Hg3Be5S5Se3 (space group #156)
functional: DFT (r2SCAN)
volume per atom: 19 Å³/atom

CaYbCo4Ge4 (space group #65)
functional: BEEF-vdW
ΔH_f: -0.5 eV/atom

Sn5SiGe2 (space group Cm)
functional: DFT (r2SCAN)
average bond length from Si to its 4 closest atoms: 2.616 Å
average bond length from Sn to its 4 closest atoms: 2.730 Å

Ta3NbVN5 (space group P3m1)
functional: MACE-MPA-0 (machine-learned potential)
polycrystalline shear modulus in the Voigt-Reuss-Hill approximation: 119.4 GPa
Young's modulus (Voigt–Reuss–Hill average): 319.8 GPa
elastic tensor component C11: 577.9 GPa
elastic tensor component C12: 231.7 GPa
elastic tensor component C13: 175.2 GPa
elastic tensor component C33: 659.8 GPa